Simulation summary

| formula | symmetry | case | theory | remark | result |
|---|---|---|---|---|---|
| tetragonal intermetallic CaAuZn3 | I4mm | - | WC | - | computed band gap 0.00 eV |
| monoclinic Bi2SeTe2 | P2_1/m | (001) facet, slab thickness = 11.9 Å | HISS | - | electron affinity 3.87 eV |
| rhombohedral Mg2ZrSnO6 (magnesium zirconium tin oxide) | R3 | V_Mg^0 defect (site 1 of 2), supercell of 40 atoms | r2SCAN | - | net spin moment of the cell 2 μB; largest spin moment on one atom 0.267 μB |
| HfTi2Mn8Zn | P3m1 | W substituting for Mn (next to 3 Hf, 6 Mn and 3 Ti), 4.17% W | HSE06 | - | density of states within about 0.4 eV of the Fermi level 0.547 states/eV per atom |
| rhombohedral MgLuAlO4 (magnesium lutetium aluminum oxide) | R3m | (11-20) facet, slab thickness = 8.4 Å | HSE06 | - | ionization potential 6.41 eV |
| rhombohedral La2NiTiO6 (lanthanum nickel titanium oxide) | R-3 | (11-20) facet, slab thickness = 8.3 Å | PBEsol | not the ground state | net magnetic moment 0.20 μB per atom |
| D019 AlLa3 | - | - | r2SCAN | - | volume 30.9 Å³ per atom |
| tetragonal HfTi2NbN4 (hafnium titanium niobium nitride) | P4mm | B_N defect (next to 1 Hf, 4 Nb and 1 Ti), 1 out of 16 | PBEsol | - | density of states within about 0.4 eV of the Fermi level 0.407 states/eV per atom |
| orthorhombic Ag2AsS3 | Imm2 | (010) facet, slab thickness = 17.1 Å | LDA | - | work function 5.67 eV |
| In3Ga3Al2P8 | Pm | neutral P vacancy (site 5 of 8), 32-atom cell | HSE06 | - | computed widest gap near the Fermi level 0.578 eV; computed gap between filled and empty levels 0.000 eV |
| Ag7AuSn | Imm2 | - | PBEsol+D3(BJ) | doubtful: it includes the strain energy of another functional's geometry | formation energy -0.02 eV per atom |
| monoclinic intermetallic Ba5Mg4In4 | C2/m | (101) facet, slab thickness = 9.4 Å | PBEsol | doubtful: the cells may differ in a second way, such as a distortion that only some of them made, so their differences needn't come from the stated change | work function 2.37 eV |
| Rb2AsP2 | Fmmm | - | HSE06 | - | lattice constant a 9.227 Å; lattice constant b 9.866 Å; lattice constant c 14.88 Å |
| LaPtGe2 | Cmcm | (001) surface, 6.6 Å film | HSE06 | - | work function 3.84 eV |
| tetragonal intermetallic Ti3Mo2Co | P4/mmm | - | r²SCAN+rVV10 | - | volume 14.8 Å³ per atom |
| CoAsP | P21/c | - | MACE-MPA-0 (machine-learned potential) | - | formation energy -0.44 eV per atom |
| YbNi2P2 | I4/mmm | (100) surface, 7.7 Å film | r2SCAN | - | mean distance to the nearest neighbour 2.329 Å; distance between the film's outermost nuclei 5.932 Å; shortest distance between two atoms 2.169 Å |
| monoclinic Ag2GeS3 | P2_1/c | (010) facet, slab thickness = 9.7 Å | HSE06 | - | electron affinity 3.89 eV |
| tetragonal Ru4Zn2GaGe (ruthenium zinc gallium germanide) | P4/mmm | Si_Ge defect, 1 out of 4 | r2SCAN | - | lattice constant a 4.220 Å; lattice constant c 5.976 Å; mean distance from the doped site to its 8 nearest neighbours 2.533 Å; change in volume per atom -0.548 % |
| tetragonal intermetallic MnCo5Ga4 | P4/mmm | - | PBEsol | - | transverse speed of sound in a polycrystal 3.059 km/s; elastic Debye temperature 452.7 K |
| monoclinic Sr5CaO6 (strontium calcium oxide) | C2/m | (010) facet, slab thickness = 10.8 Å | HSE12 | - | computed smallest direct gap 3.154 eV |
| D022 Pt3V | - | Cu_V defect, 1 out of 8 | r2SCAN | doubtful | substitution energy 1.74 eV |
| trigonal As2Ge2Te5 | P-3m1 | Sb_Ge defect, x_Sb = 12.5% | r²SCAN+rVV10 | - | lattice constant a 4.122 Å; lattice constant c 16.93 Å; mean distance from the doped site to its 6 nearest neighbours 3.025 Å; change in volume per atom 1.029 % |
| rhombohedral intermetallic Fe2Co2Ni | R3m | - | MACE-MPA-0 (machine-learned potential) | - | bulk modulus 153 GPa |